With PET-OMat-S (machine-learned potential), we obtain for N3Nb2V4 (C2, monoclinic) a formation energy of -0.91 eV per atom.

With HISS, we obtain for ordered Mg0.2Cd0.8Se0.4Te0.6 (I-4m2, tetragonal) a theoretical minimum direct energy gap of 1.971 eV.

With PBEsol+U, we obtain for Sr2ZnO2ClBr (I4mm) a directional harmonic mean hole mass ⟨1/m_h*⟩⁻¹ of 0.803 m₀.

With LDA, we obtain for FeIrTaZn (F-43m, cubic) a volume per atom of 13.3 Å3/atom.

Calculations on SeV (P63/mmc, hexagonal) (-2.4% equibiaxial strain in (0001), other strain components zero) with TPSS (remark: not the ground state) yield a theoretical VBM–CBM gap of 0.00 eV.

With r²SCAN, we obtain for Cr8HfTa3 (P-4m2, tetragonal) (remark: without LO-TO splitting) a maximum zone-center phonon frequency (no LO-TO splitting) of 406 cm⁻¹.

With MACE-MPA-0+D3(BJ) (machine-learned potential), we obtain for AcO6ScTe (P312, trigonal) a Voigt–Reuss–Hill shear modulus of 52.44 GPa, an E_Hill of 137.9 GPa, an elastic stiffness constant C11 of 225.3 GPa, an elastic stiffness constant C12 of 107.5 GPa, an elastic stiffness constant C13 of 81.22 GPa and an elastic stiffness constant C33 of 155.6 GPa.

With PET-OMat-S (machine-learned potential), we obtain for Co7In (Fm-3m, cubic) (with the lattice vectors of Rh7In) a softest optical mode frequency at q = 0 (negative if unstable) of -102.9 cm⁻¹.